Simulation summary

Within DFT-PBE, Ge2O5Zn in Cmcm, #63 is found to have an energy of formation of -1.48 eV/atom.
Within DFT (LDA), the neutral I vacancy (site 2 of 2) in BrCs2I5Sn in I4mm, #107 (pure-element reservoirs, 36-atom supercell) (remark: doubtful: it includes the strain energy of another functional's geometry) is found to have a defect formation energy of 1.05 eV.
A substitutional Fe impurity at the Mo site in 2H-MoS2 in P63/mmc, #194 (1 in every 8 substituted) was studied in DFT (r2SCAN) (remark: doubtful: it includes the strain energy of another functional's geometry), where its substitution energy equals 3.23 eV.
The neutral Nb vacancy in NbS2Sn in P63/mmc, #194 (periodic cell with 32 atoms) was studied in DFT-PBE, where its density of states within about 0.4 eV of the Fermi level equals 0.458 states/eV per atom.